Simulation summary

HSE06 hybrid DFT predicts that an aluminum dopant on a gallium site (Al_Ga) in GaIn₂Sb₃ (P2₁, No. 4) (1 of 4 replaced) has a computed largest energy gap near the Fermi level of 0.435 eV and a computed occupied-unoccupied gap of 0.435 eV.
r2SCAN meta-GGA predicts that a neutral sulfur vacancy (V_S) in Ni₂FeS₄ (I4₁/amd, No. 141) (28-atom supercell) (remark: doubtful) has an avg. 1NN radial relaxation around the defect (+ outward, − inward) of -0.021 Å and a maximum host-atom displacement of 0.129 Å.
DFT-LDA predicts that La3Zn8GaIn3 (P-1) (middle pair) (remark: doubtful: it includes the strain energy of another functional's geometry) has an E(pair) − E(isolated defects) of 0.034 eV.
optB86b-vdW gives Zr5BSn3 (P63/mcm) an electronic density of states near the Fermi level (within about 0.4 eV) of 0.624 states/eV per atom.